Simulation summary

## epsilon-Ag3Sn, +1% equibiaxial strain in (100)
vdW-DF-C09 results
DOS near E_F (about ±0.2 eV): 0.287 states/eV per atom

## Pb2Cd2SnSe5 (R-3m, #166), R-3m ordered phase, 0% dissimilar pairs
DFT-PBEsol results
mean atomic volume: 25 Å³ per atom